{"compound": "tetragonal Ta5As4", "space_group": "I4/m", "system": "neutral vacant As site (Va_As), 27-site supercell, μ_As at the As-rich limit", "method": "PBEsol", "energy of formation [eV]": 3.50}
{"compound": "rhombohedral MgZn3O4", "space_group": "R3m", "system": "(11-20) face, 8.1 Å thick film", "method": "PBEsol", "EA [eV]": 4.16}
{"compound": "beta-NiAs2", "system": "(100) face, 7.0 Å thick film", "method": "PBEsol", "surface formation energy [J/m2]": 1.48}
{"compound": "trigonal ZnSiN2", "space_group": "P3m1", "system": "(11-20) face, 7.6 Å thick film", "method": "HSE06@PBE", "theoretical direct band gap [eV]": 2.533}